First-principles data

According to r2SCAN-D4//ωB97X-D3(BJ), gaseous GeH(NH2)3 (name: triaminogermane) (remark: not checked against measurements) has a vertical ionization energy of 8.65 eV and an adiabatic ionization energy of 8.23 eV.

According to ωB97M-V//ωB97X-D3(BJ), the unimolecular decomposition of the isolated SiF₂(NCO) cation to SiF₂ + NCO⁺ (remark: not checked against measurements) has a dissociation energy at 0 K of 6.30 eV.

According to transition-state theory on optB88-vdW//r2SCAN+rVV10, the reaction HfCp(NMe2)3 → Hf(C5H5)(NMe2)2* + NMe2* (HfCp(NMe2)3 = (cyclopentadienyl)tris(dimethylamido)hafnium) at a full inhibitor layer of ethanol (bound by EtOH → C2H5O* + ½ H2; 5.7 per nm²) on clean Ru(0001) (1.57 nm² cell, gas at 10 Pa) (remark: not checked against measurements; a product has no bond to the surface, and might desorb; an unconfirmed saddle; includes a rearrangement of the surface; the inhibitors move aside, over an unknown barrier; with estimated vibrations) has a log10 of the net rate per site in s⁻¹, ignoring competing reactions (150 °C) of -17.7, a log10 of the net rate per site in s⁻¹, ignoring competing reactions (250 °C) of -15.7 and a log10 of the net rate per site in s⁻¹, ignoring competing reactions (350 °C) of -14.2.

At the r2SCAN with half a core hole level, an O atom (of a hydroxyl; neighbours Zn at 2.05 Å (which has 4 O), Ga at 2.06 Å (5 O), In at 2.59 Å (6 O); H at 0.976 Å; 0.98 Å from the defect) at interstitial H (charge +1; as a hydroxyl; nearest metals Ga at 2.4 Å, Zn at 2.5 Å, Zn at 2.6 Å, In at 2.9 Å and Zn at 2.9 Å) in amorphous InGaZnO₄ quenched at 270 K/ps (1 eV broadening, energy scale calibrated to ZnO's measured peak) (remark: not checked against measurements; a learned potential made the glass; includes a lasting rearrangement of the glass) shows a peak cross-section of the O K-edge absorption (1st of 3 peaks) of 0.94 Mb, a peak cross-section of the O K-edge absorption (2nd of 3 peaks) of 1.26 Mb and a peak cross-section of the O K-edge absorption (3rd of 3 peaks) of 0.71 Mb.

At the harmonic transition-state theory on optB88-vdW//rev-vdW-DF2 level, the elementary step BH* → B* + H* on Cl/Mo(110) (Cl precoverage 8.9 nm⁻²) (1.12 nm² cell) (remark: the same calculation in rev-vdW-DF2 missed its lab check on clean surfaces' barriers; the barrier may be too high, as the path starts above the reactants' lowest state; the layer rearranges into a higher form than its reference, and a lower one may exist) shows a log10 of the forward rate constant in s⁻¹ (200 °C) of 1.4, a log10 of the forward rate constant in s⁻¹ (300 °C) of 3.4 and a log10 of the forward rate constant in s⁻¹ (400 °C) of 4.8.

At the ωB97X-D3(BJ) level, gaseous Ta(SiMe3)F4⁺ (doublet, rearranged, cation of: tetrafluoro(trimethylsilyl)tantalum) shows a Ta-Si distance of 3.561 Å and a shortest Ta-F distance of 1.826 Å.

According to r2SCAN meta-GGA, a carbon–hydrogen defect pair (Cᵢ–Hᵢ) in silicon (in its lowest form at each charge) has a lowest principal value of the elastic dipole (positive if it expands the crystal) (charge +1, Fermi level at the valence band top) of -2.3 eV, a middle principal value of the elastic dipole (positive if it expands the crystal) (charge +1, Fermi level at the valence band top) of 7.0 eV and a highest principal value of the elastic dipole (positive if it expands the crystal) (charge +1, Fermi level at the valence band top) of 15.7 eV.

At the r2SCAN-D4//ωB97X-D3(BJ) level, the gas-phase dissociative electron attachment e⁻ + GeCl3(NEtMe) → GeCl3 + NEtMe⁻ (remark: not checked against measurements) shows a thermochemical threshold energy at 0 K of 2.22 eV.

At the r2SCAN on HSE06 geometries level, a chromium-for-silicon substitution in alpha-quartz silica (charge -1, spin 3/2, about C2 symmetry, nucleus: O with 2 Si at 1.61 to 1.63 Å, 4.4 Å from the atom with the most spin, mean of 2 alike) shows a quadrupole coupling eQVzz/h of ¹⁷O of -4.76 MHz and a net spin on the atom (in its Voronoi cell) of 0.002 electrons.

According to r2SCAN meta-GGA, a copper-for-hafnium substitution in baddeleyite-type hafnium oxide (net spin 2 μB at charge -1 and 1 μB at charge -2, in a metastable form at charge -2) (remark: the spin is unsure; the host also self-traps holes; such energies were too low in their lab check) has a vertical emission energy if radiative (hole capture at charge -2) of 0.74 eV and a vertical photoionization energy (hole release from charge -1) of 2.40 eV.

According to transition-state theory on ωB97M-V//r2SCAN+rVV10, H2O adsorbed on a full inhibitor layer of bis(dimethylamino)dimethylsilane (bound by SiMe2(NMe2)2 + H* → SiC4H12N* + C2H7N; 1.8 per nm²) on amorphous Al2O3 with 7.2 OH per nm² (1.11 nm² cell) (remark: r2SCAN+rVV10 missed its lab check on layers' densities and losses; one patch of a glass that a learned potential made; the slab has a lower form) has a Arrhenius activation energy of molecular desorption (250 °C) of 0.76 eV, a log10 of the rate constant of molecular desorption in s⁻¹ (150 °C) of 7.9, a log10 of the rate constant of molecular desorption in s⁻¹ (250 °C) of 9.7, a log10 of the rate constant of molecular desorption in s⁻¹ (350 °C) of 10.8 and a log10 of the rate constant of molecular desorption in s⁻¹ (450 °C) of 11.6.

At the LAK on r2SCAN geometries level, an In atom (bonded to 6 O; 2.69 Å from the defect) at an O vacancy (charge 0; the missing O was bonded to 2 In and 1 Ga; nearest metals In at 1.6 Å, In at 1.8 Å, In at 2.7 Å, Ga at 2.8 Å and Ga at 3.4 Å) in amorphous indium gallium zinc oxide with an atomic ratio of In:Ga:Zn = 2:1:1 (remark: such values missed their lab check, which had only other elements; a learned potential made the glass) shows a quadrupole coupling C_Q of ¹¹⁵In of -130 MHz.